DFT results

tantalum bismuth titanium barium oxide glass (Bi/(Ta+Bi+Ti+Ba) = 0.19, Ti/(Ta+Bi+Ti+Ba) = 0.16, Ba/(Ta+Bi+Ti+Ba) = 0.07); r2SCAN+rVV10 (remark: a learned potential made the glass; this method failed its lab check; its conductivities tend to be low); Allen–Feldman κ at 100 K: 0.329 W m⁻¹ K⁻¹; Allen–Feldman κ at 150 K: 0.447 W m⁻¹ K⁻¹; Allen–Feldman κ at 200 K: 0.535 W m⁻¹ K⁻¹; Allen–Feldman κ at 250 K: 0.599 W m⁻¹ K⁻¹; Allen–Feldman κ at 400 K: 0.707 W m⁻¹ K⁻¹; Allen–Feldman κ at 500 K: 0.742 W m⁻¹ K⁻¹
amorphous Sb34As20Se46; r2SCAN+rVV10 (remark: a learned potential made the glass; this method failed its lab check; its conductivities tend to be low); Allen–Feldman κ at 600 K: 0.161 W m⁻¹ K⁻¹
As–Te–Se glass (5 at.% As, 45 at.% Te and 50 at.% Se); r2SCAN+rVV10 (remark: a learned potential made the glass; this method failed its lab check; its conductivities tend to be low); Allen–Feldman κ at 600 K: 0.139 W m⁻¹ K⁻¹
Si0.625N0.375:H glass (28 at.% H, density 1.981 g/cm³); r2SCAN+rVV10 (remark: a learned potential made the glass; this method failed its lab check; its conductivities tend to be low); Allen–Feldman κ at 100 K: 0.296 W m⁻¹ K⁻¹; Allen–Feldman κ at 150 K: 0.410 W m⁻¹ K⁻¹; Allen–Feldman κ at 200 K: 0.487 W m⁻¹ K⁻¹; Allen–Feldman κ at 250 K: 0.541 W m⁻¹ K⁻¹; Allen–Feldman κ at 400 K: 0.628 W m⁻¹ K⁻¹; Allen–Feldman κ at 500 K: 0.657 W m⁻¹ K⁻¹